DFT results

With HSE06, we obtain for GdCsSiS4 (P212121, no. 19) a theoretical minimum direct energy gap of 3.96 eV.

Calculations on VAgF6 (C2/m, no. 12) with HSE06 yield a theoretical minimum direct energy gap of 2.84 eV, a mass per unit volume of 3.13 g cm⁻³ and an energy relative to competing phases of -40 meV per atom.

With HSE06, we obtain for orthorhombic I (Cmce) a theoretical minimum direct energy gap of 1.97 eV. In the lab, I (Cmce) shows a band gap of 1.35 eV (electrical and photoconductivity measurements).

With HSE06, we obtain for Mg2Ca2P3 (C2/m, no. 12) a theoretical minimum direct energy gap of 1.30 eV.

Calculations on AlCdAgTe3 (Cm, no. 8) with HSE06 yield a theoretical minimum direct energy gap of 1.30 eV and a theoretical band gap with SOC of 1.17 eV.

With HSE06, we obtain for pyrite-type MgTe2 (Pa-3, no. 205) a theoretical minimum direct energy gap of 1.87 eV and a theoretical band gap with SOC of 1.76 eV.

With r2SCAN, we obtain for In2LiAsTe2 (Cc, no. 9) (non-spin-polarized) a theoretical minimum direct energy gap of 1.32 eV.

Calculations on Cd2TeO5 (C2/c) with HSE06 yield a theoretical minimum direct energy gap of 2.25 eV and a theoretical band gap with SOC of 2.25 eV.